Calculated properties

Compound  Symmetry  System  Theory  Remark  Result
Si3CGe2  #8  neutral Ge antisite on the Si site (GeSi) (next to 1 C), 30 atoms per supercell  revPBE  -  density of electronic states g(E) within roughly 0.4 eV on either side of the Fermi level 0.090 states/eV per atom
Mg6As2BiSb  Fmm2  -  DFT-HSE06  -  calculated energy band gap 0.66 eV
hexagonal CdTe  -  (11-20) facet, 11.5 Å thick layer  DFT-PBEsol  -  E_surf 0.25 J/m2
BiSbSeTe2  #11  free-standing 2D crystal, 2 ML  r2SCAN+rVV10  -  calculated direct gap E_g,dir 0.689 eV
ScAg2  I4/mmm  (100) surface, 8.9 Å film  DFT-PBE  -  mean nearest-neighbor separation 2.886 Å; distance between the top and bottom atomic planes of the slab 7.119 Å; shortest nearest-neighbor distance 2.849 Å
ordered AlP0.75As0.25  #160  substitutional S impurity at the P site (SP) (site 2 of 3), 1 in every 12 substituted  PBE+D4  doubtful  calculated largest energy gap near the Fermi level 0.988 eV
Ni8PtMn3  #123  -  vdW-DF2  -  density of electronic states g(E) within roughly 0.4 eV on either side of the Fermi level 0.941 states/eV per atom; near-E_F spin polarization -6.04 %; maximum atom-resolved spin moment 3.329 μ_B
cubic KBH4  F-43m  (110) surface, 4.7 Å film  PET-MAD-S 1.6 (machine-learned potential)  -  E_surf 0.27 J/m2